{"compound": "CdVO3", "space_group": "Pnma, no. 62", "method": "r²SCAN+U", "root mean square displacement (RMSD) of Cd along the crystallographic a axis at 298 K [Å]": 0.099, "rms displacement of Cd along the b axis at 298 K [Å]": 0.084, "Cd c-axis RMS displacement at 298 K [Å]": 0.095, "root mean square displacement (RMSD) of V along the crystallographic a axis at 298 K [Å]": 0.072, "rms displacement of V along the b axis at 298 K [Å]": 0.066, "V c-axis RMS displacement at 298 K [Å]": 0.085}
{"compound": "Y4ZrN5", "space_group": "I4/m, no. 87", "method": "r2SCAN meta-GGA", "Y c-axis RMS displacement at 298 K [Å]": 0.054, "298 K rms displacement ⟨u_⊥c²⟩^(1/2) of yttrium atoms [Å]": 0.056, "Zr c-axis RMS displacement at 298 K [Å]": 0.078, "298 K rms displacement ⟨u_⊥c²⟩^(1/2) of zirconium atoms [Å]": 0.057, "N c-axis RMS displacement at 298 K [Å]": 0.072, "298 K rms displacement ⟨u_⊥c²⟩^(1/2) of nitrogen atoms [Å]": 0.067}
{"compound": "MgZn2(AsO4)2", "space_group": "P2_1/c, no. 14", "method": "r2SCAN meta-GGA", "root mean square displacement (RMSD) of Mg along the crystallographic a axis at 298 K [Å]": 0.083, "rms displacement of Mg along the b axis at 298 K [Å]": 0.083, "Mg c-axis RMS displacement at 298 K [Å]": 0.092, "root mean square displacement (RMSD) of Zn along the crystallographic a axis at 298 K [Å]": 0.091, "rms displacement of Zn along the b axis at 298 K [Å]": 0.088, "Zn c-axis RMS displacement at 298 K [Å]": 0.093}
{"compound": "V2B3", "space_group": "Cmcm, no. 63", "method": "r2SCAN meta-GGA", "root mean square displacement (RMSD) of V along the crystallographic a axis at 298 K [Å]": 0.046, "rms displacement of V along the b axis at 298 K [Å]": 0.046, "V c-axis RMS displacement at 298 K [Å]": 0.047, "root mean square displacement (RMSD) of B along the crystallographic a axis at 298 K [Å]": 0.061, "rms displacement of B along the b axis at 298 K [Å]": 0.055, "B c-axis RMS displacement at 298 K [Å]": 0.053}